DFT results

Task: estimate the DFT-LDA result for HfSnO4 (Cmmm) (ε_biax = +1% in the (001) plane, all other strains zero).
Answer: theoretical lowest direct band-gap energy E_dir 2.110 eV

Q: What does PET-OMat-S (machine-learned potential) give for CrC (Cmcm)?
A: The softest optical mode frequency at q = 0 (negative if unstable) is 155.7 cm⁻¹.

Q: What does CHGNet 0.3.0 (machine-learned potential) give for YMoO3 (Pnma) (+1.2% uniaxial deformation along [001]) (remark: not the ground state)?
A: The E(ε) − E(0) is 0.504 meV per atom and the uniaxial stress (tension positive) is 1.017 GPa.

Task: estimate the DFT (r2SCAN) result for Pb2CdSnTe4 (R3m) (+2% uniaxial strain along [0001], other dimensions held).
Answer: E(ε) − E(0) 1.703 meV per atom and uniaxial stress (tension positive) 0.727 GPa

Task: estimate the r2SCAN50 result for Cs2CaCdP2 (P-4m2).
Answer: theoretical lowest direct band-gap energy E_dir 3.905 eV

Task: estimate the SevenNet-0 (machine-learned potential) result for BaCdH2O2F2 (Pm) (remark: without LO-TO splitting).
Answer: ω_max(Γ) 3457 cm⁻¹

Q: What does DFT (r2SCAN) give for Ti2Cr (Cmcm) (2 GPa)?
A: The electronic density of states near the Fermi level (within about 0.2 eV) is 1.293 states/eV per atom.

Task: estimate the MS2 result for LaZnGe (P6/mmm).
Answer: formation energy per atom -0.55 eV/atom